At the PBEsol+DMFT level, Mn substituting for Sn in Sr2SnO4 in P42/ncm (1 in 4) shows a long-time d-shell moment in the paramagnet (maximum over sites) of 2.981 μB and a largest equal-time local magnetic moment of any d shell of 3.179 μB.
According to PBEsol+DMFT, Mo_Ge in GeCu2O4 in Fddd (1-in-4 replacement) has a long-time d-shell moment in the paramagnet (maximum over sites) of 1.514 μB and a largest equal-time local magnetic moment of any d shell of 2.007 μB.
According to PBEsol+DMFT, Fe3Pd5 in P4/mmm has a long-time d-shell moment in the paramagnet (maximum over sites) of 2.835 μB and a largest equal-time local magnetic moment of any d shell of 2.977 μB.
According to PBEsol+DMFT, AuInCr4S8 in F-43m has a long-time d-shell moment in the paramagnet (maximum over sites) of 3.120 μB and a largest equal-time local magnetic moment of any d shell of 3.327 μB.
At the PBEsol+DMFT level, a thin (010)-oriented layer of Pt5Ni (approx. thickness 12 Å, Ir instead of the outermost Pt) shows a long-time d-shell moment in the paramagnet (maximum over sites) of 0.260 μB, a largest equal-time local magnetic moment of any d shell of 1.065 μB and a ratio of the quasiparticle effective mass to the band mass of 1.186.
At the PBEsol+DMFT level, MnAu2Zn (110) in Fm-3m (slab thickness = 6.6 Å) shows a long-time d-shell moment in the paramagnet (maximum over sites) of 3.930 μB and a largest equal-time local magnetic moment of any d shell of 3.990 μB.
At the PBEsol+DMFT level, a thin (001)-oriented layer of Fe2Pt (approx. thickness 11 Å, Co instead of the outermost Fe) shows a long-time d-shell moment in the paramagnet (maximum over sites) of 2.279 μB and a largest equal-time local magnetic moment of any d shell of 2.639 μB.
At the PBEsol+DMFT level, Nb_V (15-fold site) in V3C in Cmcm (1-in-18 replacement) shows a long-time d-shell moment in the paramagnet (maximum over sites) of 0.123 μB and a largest equal-time local magnetic moment of any d shell of 1.821 μB.